[LAK on r2SCAN geometries] In-Ga-Zn oxide (amorphous, 2:1:2 metal atomic ratio), O atom (neighbours Ga at 1.85 Å (which has 4 O), Zn at 2.04 Å (4 O), In at 2.07 Å (5 O); 1.38 Å from the defect) at an O vacancy (charge +2; the missing O was bonded to 2 In and 1 Ga; nearest metals Ga at 2.0 Å, In at 2.4 Å, In at 2.4 Å, Zn at 3.1 Å and Ga at 3.3 Å) (remark: such values missed their lab check; a learned potential made the glass): C_Q(¹⁷O) = 3.90 MHz, electric field gradient asymmetry parameter = 0.47